Calculated properties

| Crystal | Case | Theory | Remark | Result |
|---|---|---|---|---|
| reaction Mo((CH3)3CN)2(N(CH3)2)2* → Mo((CH3)3CN)(N(CH3)2)2* + (CH3)3CN* on Mo(111) | - | r²SCAN+rVV10//rev-vdW-DF2 | the same calculation in rev-vdW-DF2 missed its lab check | energy barrier for the surface reaction from the adsorbed initial state 0.20 eV; ETS relative to the gas-phase reactant -5.39 eV |
| the reaction Zn(acac)* → Zn* + acac* on Ru(0001) | acac: acetylacetonate | rev-vdW-DF2 | this method missed its lab check; the saddle has no imaginary mode on a rigid slab | energy barrier for the surface reaction from the adsorbed initial state 0.10 eV |
| splitting of surface-bound MoO2(NH)Br into surface-bound MoO2(NH) and one bromine adatom on the (001) face of beta-Mo2N terminated by molybdenum and nitrogen | - | rev-vdW-DF2 | this method missed its lab check; the program warned about an electronic state | energy barrier for the surface reaction from the adsorbed initial state 0.08 eV |
| reaction Mo(cyclo[CCHCHCHCH])* → Mo* + cyclo[CCHCHCHCH]* on Si-terminated tetragonal MoSi2(112) | - | rev-vdW-DF2 | this method missed its lab check | energy barrier for the surface reaction from the adsorbed initial state 3.10 eV |
| loss of one H atom from adsorbed CCHCHC(CH)CHC to the Rh(111) surface, leaving CCHCHC(C)CHC* and H* | - | rev-vdW-DF2 | this method missed its lab check | energy barrier for the surface reaction from the adsorbed initial state 0.42 eV |
| loss of one H atom from adsorbed PH3 to the surface, forming PH2* and H*, on Al-terminated RuAl(100) | - | RPBE//rev-vdW-DF2 | further bonds break past the saddle | energy barrier for the surface reaction from the adsorbed initial state 0.57 eV; ETS relative to the gas-phase reactant 0.43 eV |
| dissociation of adsorbed Ta(HBr)(NH2)Br4 to adsorbed Ta(NH2)Br4 and HBr on N-terminated ε-TaN(10-11) | - | RPBE//rev-vdW-DF2 | only an estimate, as no saddle converged; a reactant or product has no intact minimum; further bonds break past the saddle; the top lies below the separated reactants or products | energy barrier for the surface reaction from the adsorbed initial state -0.04 eV |
| reaction cod* → cyclo[CCH2CH2CHCHCH2CH2CH]* + H* on Ir(111) | cod: 1,5-cyclooctadiene | r²SCAN+rVV10//rev-vdW-DF2 | the same calculation in rev-vdW-DF2 missed its lab check | energy barrier for the surface reaction from the adsorbed initial state 0.09 eV; ETS relative to the gas-phase reactant -2.45 eV |